Calculated properties

r2SCAN+DMFT at 600 K with no U on the anions and a fixed double counting gives Fe<sub>4</sub>Ba<sub>3</sub>Li<sub>2</sub>As<sub>6</sub> (space group Immm) (remark: as a metal, which may be false) a daylight transmittance of a metal's 10 nm film by DMFT of 49 %, a paramagnet's gap in DMFT's optics of 0.0 eV, a weight of the conductivity under 0.5 eV by DMFT, as a share of the bands' of 79 %, an absorption coefficient at 5000 nm by DMFT of 18.6 per μm, a reflectance at 5000 nm by DMFT of 76 % and a solar absorptance of a flat surface by DMFT of 58 %. r2SCAN+DMFT at 600 K with a fixed double counting gives Sn<sub>6</sub>Fe<sub>2</sub>Mn<sub>4</sub>Er (space group Cmm2) (remark: 4f levels left out) a daylight transmittance of a metal's 10 nm film by DMFT of 20 %, a paramagnet's gap in DMFT's optics of 0.0 eV, a weight of the conductivity under 0.5 eV by DMFT, as a share of the bands' of 63 %, an absorption coefficient at 5000 nm by DMFT of 19.8 per μm, a reflectance at 5000 nm by DMFT of 78 % and a solar absorptance of a flat surface by DMFT of 44 %. r2SCAN+DMFT at 600 K with a fixed double counting gives FeMnSi<sub>2</sub> (space group P2<sub>1</sub>) a daylight transmittance of a metal's 10 nm film by DMFT of 30 %, a paramagnet's gap in DMFT's optics of 0.0 eV, a weight of the conductivity under 0.5 eV by DMFT, as a share of the bands' of 94 %, an absorption coefficient at 5000 nm by DMFT of 16.3 per μm, a reflectance at 5000 nm by DMFT of 74 % and a solar absorptance of a flat surface by DMFT of 54 %. r2SCAN+DMFT at 600 K with a fixed double counting predicts that GaFe<sub>12</sub>Si<sub>3</sub> (space group R-3m) has a daylight transmittance of a metal's 10 nm film by DMFT of 24 %, a paramagnet's gap in DMFT's optics of 0.0 eV, a weight of the conductivity under 0.5 eV by DMFT, as a share of the bands' of 102 %, an absorption coefficient at 5000 nm by DMFT of 21.0 per μm, a reflectance at 5000 nm by DMFT of 79 % and a solar absorptance of a flat surface by DMFT of 39 %.